First-principles data

## zinc blende GaN with Li on 16.7% of the cation sites and Nb on 16.7% of the cation sites, stress-free, one quasi-random Ga32Li8Nb8N48 cell
r2SCAN+rVV10 results
effective coordination number of Ga: 3.8
mean bond length of Ga: 1.941 Å
effective coordination number of Nb: 3.9
mean bond length of Nb: 1.943 Å
effective coordination number of Li: 3.7
mean bond length of Li: 2.034 Å

## wurtzite-structure GaN containing 8.33 at.% lithium and 16.7 at.% titanium relative to total cations, zero pressure, one Ga₃₆Ti₈Li₄N₄₈ SQS
r2SCAN+rVV10 results
effective coordination number of Ga: 3.9
mean bond length of Ga: 1.943 Å
effective coordination number of Ti: 3.9
mean bond length of Ti: 1.922 Å
effective coordination number of Li: 3.9
mean bond length of Li: 2.033 Å

## polar orthorhombic (Pca21) ZrO₂ with Ga on 6.25% of the cation sites and compensating vacancies on 1.56% of the O sites, epitaxially strained to the (001) plane of the polar phase at -2% biaxial strain, in its own lowest-energy orientation, single Zr₃₀Ga₂O₆₃ SQS
r2SCAN+rVV10 results
effective coordination number of Ga: 5.0
mean bond length of Ga: 1.964 Å
effective coordination number of Zr: 6.6
mean bond length of Zr: 2.138 Å
effective coordination number of O: 3.3
mean bond length of O: 2.126 Å